Computed values

## La$_{2}$ScZn (P4mm)
PBEsol results
bulk elastic modulus: 39 GPa